According to PBEsol+D3, ordered Sn0.5Si0.5S2 (C2, no. 5) (remark: doubtful: it relaxed to a cell whose proportions differ from the given one's by over 8%) has a CBM effective mass of 0.70 m_e.
At the GLLB-SC level, SiO2 (P6222) (-1.5% biaxial strain in the (10-10) plane) shows a CBM effective mass of 0.57 m_e. As measured, SiO2 (amorphous) has an electron mass of 0.5 m_e (film, tunnelling effective mass, thermally grown thin oxide, Fowler-Nordheim tunnelling).
At the r2SCAN level, ordered Sc0.8In0.2N (R-3m, no. 166) (+1.5% [11-20] uniaxial strain, lateral dimensions fixed) (remark: doubtful) shows a CBM effective mass of 0.42 m_e.
According to r²SCAN+rVV10, Ge2Sc2O5 (P-3m1) has a CBM effective mass of 0.61 m_e.